Simulation summary

Task: estimate the r2SCAN+rVV10 result for In4SnSe4 (Pa-3).
Answer: K_0 30 GPa

Task: estimate the r²SCAN result for CrCoGe (P6_3/mmc).
Answer: K_0 164 GPa

Q: What does r²SCAN give for W3B2 (I4_1/amd)?
A: The K_0 is 350 GPa.

Q: What does r2SCAN+U give for Rb2CoCl5 (P4/mmm)?
A: The K_0 is 15 GPa.

Task: estimate the r²SCAN result for YOs2SiC (Cmcm).
Answer: K_0 223 GPa

Task: estimate the r2SCAN+rVV10 result for potassium tritelluride (K2Te3) (Pnma).
Answer: K_0 18 GPa

Q: What does r²SCAN give for NaCl-type dysprosium antimonide?
A: The K_0 is 66 GPa.

Q: What does r2SCAN+rVV10 give for MgZn2Te3 (Imm2)?
A: The K_0 is 47 GPa.